Computed values

When C4 Mo1 Zr3 (R$\bar{3}$m, No. 166) is calculated with TPSS (remark: doubtful: it includes the strain energy of another functional's geometry), the formation energy per atom is -0.78 eV per atom.

When Al3 As1 In1 P1 Sb2 (Pmm2, No. 25) is calculated with LDA, the electron band mass is 0.13 mₑ.

When Cu substituting for Co (next to 4 Co, 4 Fe and 4 Ni) in PtFeCo3Ni3 (P4mm) (under -1.5% of biaxial strain in the (001) plane, 16.7% Cu) is calculated with PBE, the mean density of states in a window of roughly ±0.4 eV centred on E$_{F}$ is 1.087 states/eV per atom, the near-E$_{F}$ spin polarization is -53.09 %, the net spin magnetic moment per cell is 18.12 Bohr magnetons and the largest local spin magnetic moment μ$_{spin}$ is 2.745 Bohr magnetons.

We ran PBEsol on a neutral copper-site vacancy ($\mathrm{V_{Cu}}$) in L11 PtCu (R$\bar{3}$m, No. 166) (32-atom host supercell) (remark: doubtful) and found that its mean density of states in a window of roughly ±0.4 eV centred on E$_{F}$ is 0.553 states/eV per atom.